Calculated properties

1. gas-phase reaction Pt(dmae)2 → Pt(dmae) + dmae, dmae: 2-dimethylaminoethoxo: a collision-limit estimate on CCSD(T)//PBE0-D3(BJ) (remark: not checked against measurements) log10 of an upper bound on the high-pressure rate constant in s⁻¹ at 200 °C -37.4, log10 of an upper bound on the high-pressure rate constant in s⁻¹ at 300 °C -26.9, log10 of an upper bound on the high-pressure rate constant in s⁻¹ at 400 °C -19.5